Computed values

| Crystal | Space group | Functional | Remark | top zone-centre optical mode [cm^-1] |
|---|---|---|---|---|
| HfAu2 | I4/mmm | GGA-PBE | without LO-TO splitting | 142 |
| In7GaAs6Sb2 | Pm | PET-OMat-S (machine-learned potential) | without LO-TO splitting | 222 |